Q: What does PET-OMAD-S (machine-learned potential) give for Ca4RhAg3 (space group R-3m)?
A: The lowest zone-centre optic mode frequency (negative when imaginary) is 53.00 cm^-1.